First-principles data

HSE06 run on zinc-blende silicon carbide, Fe dopant on a Si site (Fe_Si), total magnetic moment 3 μB for q = +1 and 4 μB for q = 0 (remark: such values missed their lab check) finished: reorganization energy in charge state +1, from the optimized geometry of charge state 0 = 0.27 eV, electron–phonon coupling strength (Huang–Rhys factor) in charge state +1, from the geometry of charge state 0 = 4.2, effective phonon energy at charge +1, +1/0 configuration coordinate = 55 meV, reorganization energy in charge state 0, from the optimized geometry of charge state +1 = 0.30 eV, electron–phonon coupling strength (Huang–Rhys factor) in charge state 0, from the geometry of charge state +1 = 4.3, effective phonon energy at charge 0, +1/0 configuration coordinate = 60 meV
HSE06 run on Ga-for-As substitution near the interface of pseudomorphic In0.5Ga0.5As on InP(001), 9.6 Å into the In0.5Ga0.5As from interface 2, at a site bonded to 2 Ga + 2 In, Fermi level at the VBM of In0.5Ga0.5As, against α-Ga and grey As (remark: one site in one model; a hybrid's energy for a metal is a doubtful reference; not checked against measurements) finished: formation energy for a defect charge of 0 = 2.20 eV, formation energy for a defect charge of -1 = 2.67 eV, formation energy for a defect charge of -2 = 3.44 eV
r2SCAN+rVV10 + harmonic transition-state theory on rescaled r2SCAN geometries and vibrations run on Mo3Si (trimolybdenum silicide) (Pm-3n, #223), migration of the P interstitial, at 1 bar P2, assuming a dilute solution and no compound formation (remark: not checked against measurements) finished: log₁₀ of the permeability Φ (atoms m⁻¹ s⁻¹) at 100 °C = -43.6, log₁₀ of the permeability Φ (atoms m⁻¹ s⁻¹) at 400 °C = -16.4, log₁₀ of the permeability Φ (atoms m⁻¹ s⁻¹) at 800 °C = -3.7
r²SCAN run on diamond-cubic Ge (Fd-3m), B on Ge's site next to interstitial Li, at the measured lattice, charge 0 finished: average net Bader charge of 3 germanium atoms at a distance of 5.5 Å from the defect centre = 0.02 e
HISS run on regular Si-Si bond with added OH near the interface of Si4O5N2 on Si(001), 1.0 Å from interface 1 on the Si side (remark: one site in one model; a lower structure may be missing; its rebonding leaves an atom further out short of a bond; the defect moves or rebonds away from this site; not checked against measurements) finished: binding energy (positive if bound) relative to a free OH radical, charge 0 before and after = 2.85 eV
LC-ωPBE-D3(BJ)/SMD//B3LYP-D4 run on H2O2-induced oxidation in water of the Si–Ge linkage in a Si(GeH3)(OH)F–GeH3 cluster representing SiGe, extra explicit H2O: 3, etchant: 1 mol/L, reaction type: multistep oxidation (remark: this method missed its lab check) finished: complexation free energy at 25 °C (reactant complex minus separated reactants) = 22.0 kJ/mol, ΔG of the adduct intermediate with respect to the separate reactants at 25 °C = 58.4 kJ/mol, Gibbs energy at 25 °C of the 2nd TS (forming bond Ge–O, breaking bonds Si–Ge and O–O, one hydrogen transfer) minus that of the separated reactants = 104.2 kJ/mol, G(product complex) − G(separated reactants) at 25 °C = -448.5 kJ/mol
HSE06 run on alpha-quartz silica, Ga–Ga defect pair (Ga_Si–Ga_Si), charge -1, spin 1/2, about C1 symmetry, nucleus: O with 1 Si at 1.58 Å and 1 Ga at 1.78 Å, 2.91 Å from the atom with the most spin finished: ¹⁷O Fermi contact term = -0.98 MHz, electron–nuclear dipolar coupling constant T for ¹⁷O (A∥ = A_iso + 2T) = -4.45 MHz, ¹⁷O quadrupolar coupling constant CQ = -5.12 MHz, EFG asymmetry parameter η = 0.49, site spin magnetisation (Voronoi-cell integration) = 0.023 electrons, p-orbital spin population in the atom's PAW sphere = 0.021 electrons
LDA run on parallel-stacked bilayer ZnI2 of CdI2 type with AbC–AbC layer sequence, atomic planes listed from the bottom, A/B/C for anions and a/b/c for cations (remark: not checked against measurements) finished: absolute VBM position (referenced to the vacuum above) = -6.028 eV, EC − E_vac,top = -4.286 eV
harmonic transition-state theory on rev-vdW-DF2 run on the reaction Ti(CH3)Cl3* + AlCl3* → Ti(CH3)Cl2* + AlCl4* on Al-terminated Al3Ti(110) (remark: this method missed its lab check on barriers; further bonds break past the saddle) finished: log10(kf/s⁻¹) at 200 °C, per site at unit coverages = 4.0, log10(kf/s⁻¹) at 300 °C, per site at unit coverages = 5.6, log10(kf/s⁻¹) at 400 °C, per site at unit coverages = 6.6, 300 °C reverse rate constant per site at unit coverages, log10(k/s⁻¹) = 11.4
binary-encounter-Bethe (BEB) theory on G0W0 levels//ωB97X-D3(BJ) run on gaseous GeHCl2, name: dichlorogermyl radical (remark: not checked against measurements) finished: incident electron energy at maximum ionization cross section = 64 eV
rev-vdW-DF2 run on CF4 on Pt(111) (remark: this method missed its lab check) finished: adsorption energy, with more negative values meaning stronger binding = -0.16 eV, formation energy E_f with respect to gaseous HF, CH4 and H2 = 2.35 eV
HSE06 on r2SCAN geometries run on amorphous In-Zn oxide (In:Zn = 1:2), Zn atom (bonded to 4 O; 3.20 Å from the defect) at interstitial H (charge -1; as H on metal; nearest metals Zn at 1.7 Å, Zn at 1.8 Å, In at 2.9 Å, Zn at 3.0 Å and Zn at 3.2 Å) (remark: such values missed their lab check; a learned potential made the glass; usually not the lowest form at this charge) finished: ⁶⁷Zn quadrupole coupling constant (C_Q) = 44.7 MHz
transition-state theory on HSE06-D3(BJ)//r2SCAN+rVV10 run on Si(100)(2×1) with two F atoms per dimer (one on each Si), etch step (*Si)2(*SiF)SiF + Cl2(g) → (*Si)2SiClF + *SiClF (Cl2 breaking the Si-Si dimer bond), 1.18 nm² slab model (remark: r2SCAN+rVV10 missed its lab check on barriers; a lower path may exist; for an etchant aimed at that atom, though a free one may go elsewhere) finished: common logarithm of the rate in s⁻¹ per empty site for crossing the barrier from the gas at 1 Torr and 25 °C = -3.8, common logarithm of the rate in s⁻¹ per empty site for crossing the barrier from the gas at 1 Torr and 250 °C = -1.1, common logarithm of the rate in s⁻¹ per empty site for crossing the barrier from the gas at 1 Torr and 600 °C = 0.5, log10 of the rate constant in s⁻¹ for passage from the adsorbed state through the TS at 25 °C = 2.7, log10 of the rate constant in s⁻¹ for passage from the adsorbed state through the TS at 250 °C = 6.6
r2SCAN+rVV10//rev-vdW-DF2 run on Ir(Me-amd)(CO)2 adsorbed on Ir(111) precovered with 6.2 CN per nm², 1.61 nm² cell, Me-amd: N,N'-dimethylacetamidinate (remark: the same calculation in rev-vdW-DF2 missed its lab check on clean surfaces; the layer rearranges into a higher form than its reference, and a lower one may exist; the search may have missed a lower arrangement of the layer; it binds differently on the clean surface) finished: weakening of adsorption relative to the clean surface (positive if weaker) = 0.26 eV
HSE06-D3(BJ)//r2SCAN+rVV10 run on H-saturated Si(001)-(2×1) with in-plane strain εxx = εyy = −3.0%, neutral N atom on Si's site, lateral cell size 2.22 nm² (remark: r2SCAN+rVV10 missed its lab check) finished: segregation energy from the ninth atomic layer to the top atomic layer, with that site's H gone to the gas as ½ H2 (negative if favourable) = -1.44 eV
harmonic transition-state theory on r2SCAN+rVV10//rev-vdW-DF2 run on reaction Ru(CH3)Cp(CO)2* → Ru(cyclo[CCHCHCHCH])(CH3)(CO)2* + H* on Ru(0001) precovered with 10.1 O per nm², lateral cell area: 1.59 nm² (remark: the same calculation in rev-vdW-DF2 missed its lab check on clean surfaces' barriers; may be too fast, as any rise to the separated fragments isn't counted) finished: log10 of the rate constant of the forward reaction in s⁻¹ at 200 °C = -1.0, log10 of the rate constant of the forward reaction in s⁻¹ at 300 °C = 1.9, log10 of the rate constant of the forward reaction in s⁻¹ at 400 °C = 3.9
LAK on r2SCAN geometries run on In-Ga-Zn oxide (amorphous, 2:1:2 metal atomic ratio), H atom (of a hydroxyl; nearest O at 1.000 and 1.70 Å; its O has Ga at 1.82 Å (which has 4 O), Zn at 1.99 Å (4 O)) at interstitial H (charge -1; as a hydroxyl; nearest metals Ga at 2.3 Å, Zn at 2.4 Å, In at 2.9 Å, Zn at 3.1 Å and In at 3.3 Å) (remark: such values missed their lab check, which had only other elements; a learned potential made the glass; the structure isn't a minimum in HSE06; metals trap two of the electrons, and in HSE06 such forms are almost never as stable as charge +1; includes a lasting rearrangement of the glass) finished: NQCC C_Q for ²H = 0.191 MHz, EFG asymmetry parameter η = 0.18
HSE06 run on cuprite cuprous oxide, Zn–Zn defect pair (Zn_Cu–Zn_Cu), minimum-energy configuration at every charge state (remark: not checked against measurements) finished: (+1/0) thermodynamic transition level above the valence band edge = 0.80 eV, d(ET − EV)/dp, +1/0 level = -2 meV/GPa, d[EC − ε(+1/0)]/dP = 26 meV/GPa
r2SCAN with semicore states run on amorphous In-Ga oxide (In:Ga = 2:1), O atom (bonded to 3 In and 1 Ga at 2.04 to 2.34 Å), defect-free, quenched sample 5 (remark: such values missed their lab check; a learned potential made the glass) finished: ¹⁷O quadrupole coupling C_Q (eQV_zz/h) = 2.82 MHz
r2SCAN+rVV10 run on Au(111) slab, initially bare, with Cl surface coverage of 6.9 atoms per square nanometre, A = 0.87 nm² per surface cell (remark: a rebuilt layer, which a real surface needn't reach) finished: total number of ruptured back bonds in the cell = 8
DD-PBE0 on HSE06 geometries run on monoclinic hafnium oxide, In–Ta defect pair (In_Hf–Ta_Hf), charge -1, spin 1/2, about C1 symmetry, nucleus: In with 7 O at 2.11 to 2.41 Å, part of the defect, 3.27 Å from the atom with the most spin finished: ¹¹⁵In nuclear quadrupole coupling constant = 78.5 MHz, site spin magnetisation (Voronoi-cell integration) = 0.006 electrons
GGA-PBEsol run on hafnium at the coincidence-lattice interface of molybdenum (110) with the nitrogen-terminated (111) face of TiN, Γ = 1/0.98 atoms/nm², 14:13 interface supercell, twisted by 0.8°, TiN lattice strained 0.2% and -2.7% (remark: not checked against measurements; an idealized interface, with no sites tried inside the TiN) finished: segregation energy at the preferred site with respect to the substitutional position in bulk Mo (negative = exothermic) = -1.22 eV
rev-vdW-DF2 run on surface reaction CH3CH2I_ads → CH3CHI_ads + H_ads on Rh(111) with 9.9 × 10¹⁴ cm⁻² of preadsorbed CO, lateral cell area: 1.01 nm² (remark: this method missed its lab check on clean surfaces' barriers; the clean surface's value is doubtful) finished: ΔΔE_TS (covered − clean, each vs. gas phase) = 1.36 eV
r²SCAN run on amorphous GaZnO_x (Ga/Zn = 5/1), O atom (bonded to 2 Ga and 1 Zn; 3.46 Å from the defect) at an O vacancy holding two H (charge +2; as one H on metal and a hydroxyl; the missing O was bonded to 3 Ga; nearest metals Ga at 1.9 Å, Ga at 2.0 Å, Ga at 2.1 Å, Zn at 3.0 Å and Ga at 3.1 Å) (remark: not checked against measurements; a learned potential made the glass; without the cell's charged background, about 0.2 eV higher per unit of positive charge; with the core hole its sign may differ) finished: ΔEB(O 1s, initial state) with respect to the pristine-film O average = 0.10 eV, initial-state O 1s core-level binding energy shift relative to the same atom in the defect-free structure = -0.08 eV